orthorhombic Bi₂GeO₅ (100) on top of orthorhombic La₃TaO₇ (100) was studied in r2SCAN+rVV10 with HSE06 band edges, where its valence band offset of Bi₂GeO₅ with respect to La₃TaO₇ equals 0.08 eV. tetragonal CdGeAs₂ (110) on top of cubic InP (110) was studied in r2SCAN+rVV10 with dielectric-dependent hybrid r2SCAN band edges (remark: not checked against measurements), where its valence band offset of CdGeAs₂ with respect to InP equals 0.48 eV and its conduction band offset of CdGeAs₂ with respect to InP equals -0.60 eV. Within r2SCAN+rVV10 with HSE06 band edges, tetragonal Ba₂SnO₄ (001) on top of half-Heusler TaRuSb (110) is found to have a valence band offset of Ba₂SnO₄ with respect to TaRuSb of -3.16 eV and a conduction band offset of Ba₂SnO₄ with respect to TaRuSb of 0.01 eV. Within r2SCAN+rVV10 with HSE06 band edges, rhombohedral CdCN₂ (01-12) on top of PbFCl-type LaSF (001) is found to have a valence band offset of CdCN₂ with respect to LaSF of 0.73 eV and a conduction band offset of CdCN₂ with respect to LaSF of 1.97 eV.